First-principles data

monoclinic Li2MnSiO4 (space group No. 7) / r2SCAN+U / average on-site force constant of Li 74 N/m / average on-site force constant of Mn 185 N/m / average on-site force constant of Si 719 N/m / average on-site force constant of O 277 N/m
K6CoSe4 (space group P63mc) / hybrid DFT (HSE06) / clamped-ion dielectric permittivity ε(∞) 3.59 / optical index n 1.89 / birefringence Δn 0.022 / below-gap reflectance 0.095 / electronic polarizability 38.2 Å³ per formula unit
orthorhombic La5Y3O12 (lanthanum yttrium oxide) (space group No. 24), absolute temperature 300 K / DFT (r2SCAN) / lattice thermal conductivity κ_L in the a direction 5.6 W/mK / b-axis lattice thermal conductivity 5.6 W/mK / lattice thermal conductivity along [001] 5.5 W/mK
orthorhombic BiSbS3 (space group No. 62) / r2SCAN + SOC (remark: The undoped crystal's own electrons and holes change the coefficient by 10 μV/K or more up to 10¹⁸ per cm³ at 900 K, and the second set's often at heavier doping and lower temperature too. Those values hang on the gap, and on giving electrons and holes the same relaxation time. r2SCAN usually makes a gap too narrow. HSE06 gives these bands a gap of 1.39 eV) / S_undoped(600 K) -515 μV K⁻¹ / S_undoped(900 K) -341 μV K⁻¹
zeta-Mn2N / DFT (r2SCAN) / average linear CTE at 100 K 6.0 ppm/K / average linear CTE at 200 K 11.1 ppm/K / average linear CTE at 300 K 13.2 ppm/K / average linear CTE at 400 K 14.2 ppm/K / average linear CTE at 500 K 14.6 ppm/K / average linear CTE at 700 K 15.0 ppm/K
orthorhombic intermetallic CaPtSn (space group No. 62) / DFT (r2SCAN) (remark: without LO-TO splitting) / maximum zone-center phonon frequency (no LO-TO splitting) 210 cm⁻¹
orthorhombic BiMg2O2(PO4) (space group No. 62) / DFT (r2SCAN) / Froehlich coupling parameter of the electron polaron 4.13 / binding energy of the electron polaron 233 meV / mean energy of the longitudinal polar phonons 53 meV
tetragonal MgCdSn2As4 (magnesium cadmium tin arsenide) (space group No. 82) / r2SCAN+rVV10 and r2SCAN / maximum e_33 over all directions 0.06 C/m² / maximum longitudinal piezoelectric strain coefficient 1.0 pC/N / max. piezo charge constant d (shear mode) 2.1 pC/N / absolute hydrostatic piezoelectric constant d_h 0.0 pC/N / longitudinal g_max 8.0 mV m/N / square of the maximum thickness-mode electromechanical coupling factor 0.0 %